First-principles data

## SbTaO4 (Pnna), N substituting for O (2-fold site), 3.12% N
LAK results
total spin magnetic moment of the cell: 1 μ_B
largest atomic spin magnetic moment: 0.571 μ_B

## rhombohedral LiSnBr3 (R3c, rhombohedral), substitutional Al impurity at the Sn site (AlSn), 1 in 8
r2SCAN results
total spin magnetic moment of the cell: 1 μ_B
largest atomic spin magnetic moment: 0.351 μ_B